Calculated properties

| formula | space group | case | method | remark | energy relative to its best terrace site (the lower of its 2 distinct values) [eV] | energy relative to its best terrace site (the higher of its 2 distinct values) [eV] |
|---|---|---|---|---|---|---|
| RuAl | Pm-3m | adsorbed atomic Cl on the (110) surface, unreconstructed, with the step along [1-11], on the vicinal (5 4 -1) surface with terraces 10.9 Å wide, one Cl per 10.3 Å of step, with Cl at the step, bonded to 1 Al of the step's edge and 1 Ru of the step's edge | r2SCAN+rVV10 on rescaled PBEsol geometries | not checked against measurements; run without spin, though a magnetic state may lie lower | -0.30 | -0.25 |